crystal  space group  method  result
Rb3CePm2S6  C2/m  r2SCAN+rVV10 shifted to the HSE06 gap  long-wavelength refractive index 2.00; electronic dielectric constant 4.00; refractive index n (λ = 589 nm) 2.05; birefringence Δn at long wavelengths 0.085; Δn at 589 nm 0.098; V-number 25
Cs5SbO4F2  Amm2  r2SCAN+rVV10 shifted to the HSE06 gap  long-wavelength refractive index 1.65; electronic dielectric constant 2.71; refractive index n (λ = 589 nm) 1.67; birefringence Δn at long wavelengths 0.006; Δn at 589 nm 0.007; V-number 42
AgS2Cl  C2/m  r2SCAN+rVV10 shifted to the HSE06 gap  long-wavelength refractive index 3.36; electronic dielectric constant 11.3; refractive index n (λ = 589 nm) 3.56; birefringence Δn at long wavelengths 0.677; Δn at 589 nm 0.603; lowest photon energy with direct absorption coefficient α_dir ≥ 1 μm⁻¹ 1.10 eV
FrYTe2  R-3m  r2SCAN+rVV10 shifted to the HSE06 gap  long-wavelength refractive index 2.48; electronic dielectric constant 6.16; refractive index n (λ = 589 nm) 2.78; birefringence Δn at long wavelengths 0.064; Δn at 589 nm 0.113; lowest photon energy with direct absorption coefficient α_dir ≥ 1 μm⁻¹ 2.70 eV
SrHg2O2Cl2  P2_1/c  r2SCAN shifted to the HSE06 gap  long-wavelength refractive index 2.00; electronic dielectric constant 4.00; refractive index n (λ = 589 nm) 2.06; birefringence Δn at long wavelengths 0.040; Δn at 589 nm 0.049; V-number 23
CaIn2Te4  I422  r2SCAN+rVV10 shifted to the HSE06 gap  long-wavelength refractive index 2.99; electronic dielectric constant 8.94; refractive index n (λ = 589 nm) 3.61; birefringence Δn at long wavelengths 0.353; Δn at 589 nm 0.532; lowest photon energy with direct absorption coefficient α_dir ≥ 1 μm⁻¹ 2.16 eV
K2AcScTe4  P2/m  r2SCAN+rVV10 shifted to the HSE06 gap  long-wavelength refractive index 2.50; electronic dielectric constant 6.24; refractive index n (λ = 589 nm) 2.89; birefringence Δn at long wavelengths 0.197; Δn at 589 nm 0.412; lowest photon energy with direct absorption coefficient α_dir ≥ 1 μm⁻¹ 2.41 eV
Tl4Mg3Cl10  I4/mmm  r2SCAN+rVV10 shifted to the HSE06 gap  long-wavelength refractive index 1.92; electronic dielectric constant 3.69; refractive index n (λ = 589 nm) 1.97; birefringence Δn at long wavelengths 0.007; Δn at 589 nm 0.007; V-number 29
ZnTa2O6  C2/m  r2SCAN shifted to the HSE06 gap  long-wavelength refractive index 2.02; electronic dielectric constant 4.10; refractive index n (λ = 589 nm) 2.06; birefringence Δn at long wavelengths 0.167; Δn at 589 nm 0.179; V-number 40
PbCd6O8  Fm-3m  r2SCAN shifted to the HSE06 gap  long-wavelength refractive index 2.19; electronic dielectric constant 4.79; refractive index n (λ = 589 nm) 2.33; lowest photon energy with direct absorption coefficient α_dir ≥ 1 μm⁻¹ 2.62 eV; calculated blueshift of the absorption onset from the bandgap 1.35 eV; lowest photon energy with direct absorption coefficient α_dir ≥ 10 μm⁻¹ 3.09 eV
Ba2YBiO6  R-3  r2SCAN shifted to the HSE06 gap  long-wavelength refractive index 2.01; electronic dielectric constant 4.06; refractive index n (λ = 589 nm) 2.07; birefringence Δn at long wavelengths 0.015; Δn at 589 nm 0.015; V-number 27
Ca4Te3I2  C2/m  r2SCAN+rVV10 shifted to the HSE06 gap  long-wavelength refractive index 2.22; electronic dielectric constant 4.94; refractive index n (λ = 589 nm) 2.35; birefringence Δn at long wavelengths 0.060; Δn at 589 nm 0.086; V-number 13
Li11TiP5  Cm  r2SCAN shifted to the HSE06 gap  long-wavelength refractive index 2.77; electronic dielectric constant 7.65; refractive index n (λ = 589 nm) 3.50; birefringence Δn at long wavelengths 0.205; Δn at 589 nm 0.620; lowest photon energy with direct absorption coefficient α_dir ≥ 1 μm⁻¹ 1.70 eV
ordered K0.6Na0.4I  Immm  r2SCAN shifted to the HSE06 gap with spin–orbit coupling  long-wavelength refractive index 1.77; electronic dielectric constant 3.13; refractive index n (λ = 589 nm) 1.81; birefringence Δn at long wavelengths 0.003; Δn at 589 nm 0.003; V-number 25
C9H14N4O4  P2_1  r2SCAN+rVV10 shifted to the HSE06 gap  long-wavelength refractive index 1.69; electronic dielectric constant 2.85; refractive index n (λ = 589 nm) 1.71; birefringence Δn at long wavelengths 0.275; Δn at 589 nm 0.310; V-number 34
K2LiReO4  I-4  r2SCAN shifted to the HSE06 gap  long-wavelength refractive index 1.89; electronic dielectric constant 3.56; refractive index n (λ = 589 nm) 1.95; birefringence Δn at long wavelengths 0.091; Δn at 589 nm 0.091; V-number 15
CaBe2N2  I4/mcm  r2SCAN shifted to the HSE06 gap  long-wavelength refractive index 2.11; electronic dielectric constant 4.46; refractive index n (λ = 589 nm) 2.18; birefringence Δn at long wavelengths 0.065; Δn at 589 nm 0.079; V-number 24
Ca2Bi2O2S3  C2/m  r2SCAN shifted to the HSE06 gap with spin–orbit coupling  long-wavelength refractive index 2.85; electronic dielectric constant 8.10; refractive index n (λ = 589 nm) 3.44; birefringence Δn at long wavelengths 0.766; Δn at 589 nm 1.448; lowest photon energy with direct absorption coefficient α_dir ≥ 1 μm⁻¹ 1.83 eV
C9H13N4NdO9  P-1  r2SCAN+rVV10 shifted to the HSE06 gap  long-wavelength refractive index 1.79; electronic dielectric constant 3.19; refractive index n (λ = 589 nm) 1.83; birefringence Δn at long wavelengths 0.348; Δn at 589 nm 0.395; V-number 23
Ba4PtTi3O12  P3m1  r2SCAN shifted to the HSE06 gap  long-wavelength refractive index 2.26; electronic dielectric constant 5.11; refractive index n (λ = 589 nm) 2.35; birefringence Δn at long wavelengths 0.054; Δn at 589 nm 0.074; lowest photon energy with direct absorption coefficient α_dir ≥ 1 μm⁻¹ 2.89 eV
ZrGeCl6  C2/m  r2SCAN+rVV10 shifted to the HSE06 gap  long-wavelength refractive index 2.11; electronic dielectric constant 4.45; refractive index n (λ = 589 nm) 2.22; birefringence Δn at long wavelengths 0.242; Δn at 589 nm 0.345; V-number 12
ordered WTe0.5Se1.5  P3m1  r2SCAN+rVV10 shifted to the HSE06 gap  long-wavelength refractive index 3.56; electronic dielectric constant 12.7; refractive index n (λ = 589 nm) 4.50; birefringence Δn at long wavelengths 0.710; Δn at 589 nm 1.517; lowest photon energy with direct absorption coefficient α_dir ≥ 1 μm⁻¹ 1.80 eV
RbVBr3  P-3c1  r2SCAN+U+rVV10 shifted to the HSE06 gap  long-wavelength refractive index 1.83; electronic dielectric constant 3.34; refractive index n (λ = 589 nm) 1.86; birefringence Δn at long wavelengths 0.042; Δn at 589 nm 0.049; V-number 33
SrZrO3  R-3  r2SCAN shifted to the HSE06 gap  long-wavelength refractive index 1.91; electronic dielectric constant 3.63; refractive index n (λ = 589 nm) 1.94; birefringence Δn at long wavelengths 0.052; Δn at 589 nm 0.056; V-number 42